We ran WC on lithium aluminum selenide (Cm) (remark: doubtful: it includes the strain energy of another functional's geometry) and found that its total energy with respect to the I-42d-ordered phase is 133.9 meV/atom.
When ordered In0.5Al0.5Bi (Cm) is calculated with HSE06 hybrid DFT (remark: doubtful: it includes the strain energy of another functional's geometry), the total energy with respect to the I-42d-ordered phase is 10.96 meV/atom.
When ordered Mg0.5Zn0.5Se (Pmn2_1) is calculated with CAM-B3LYP (remark: doubtful: it includes the strain energy of another functional's geometry), the total energy with respect to the I-42d-ordered phase is 0.230 meV/atom.
We ran r2SCAN meta-GGA on copper gallium oxide (C2) (chemically ordered, I-4) (remark: doubtful: it includes the strain energy of another functional's geometry) and found that its total energy with respect to the I-42d-ordered phase is -7.933 meV/atom.
We ran MACE-MPA-0 (machine-learned potential) on silver aluminum telluride (Cm) and found that its total energy with respect to the I-42d-ordered phase is 117.4 meV/atom.
We ran GGA-PBEsol on zinc germanium arsenide (Pmm2) and found that its total energy with respect to the I-42d-ordered phase is 23.22 meV/atom.
We ran SCAN+rVV10 on HgSnAs2 (Cm) (remark: doubtful: it includes the strain energy of another functional's geometry) and found that its total energy with respect to the I-42d-ordered phase is 36.69 meV/atom.
When silver aluminum selenide (P-4m2) is calculated with PET-OMat-S (machine-learned potential), the total energy with respect to the I-42d-ordered phase is 31.66 meV/atom.
When CuAsN2 (Fdd2) (chemically ordered, I-4) is calculated with GGA-PBEsol, the total energy with respect to the I-42d-ordered phase is 0.000 meV/atom.
We ran SevenNet-0 (machine-learned potential) on ordered AlP0.5As0.5 (P-4m2) and found that its total energy with respect to the I-42d-ordered phase is 2.278 meV/atom.
We ran HSE06 hybrid DFT on Ta2Co2AlAs (Ama2) and found that its total energy with respect to the I-42d-ordered phase is 7.237 meV/atom.
We ran PET-OMat-S (machine-learned potential) on ordered Cd0.5Zn0.5Te (Pmn2_1) and found that its total energy with respect to the I-42d-ordered phase is 4.285 meV/atom.
When LiAlO2 (I-42d) (I-4 order) is calculated with SOGGA11-X, the total energy with respect to the I-42d-ordered phase is 0.000 meV/atom.